First-principles data

Task: estimate the PBE+D3(BJ) result for monoclinic HfPtS4 [P2/m, #10] (+3% uniaxial strain along [100]).
Answer: longest Pt bond length in the first coordination shell 2.439 Å and ⟨ε⊥⟩ -0.283 %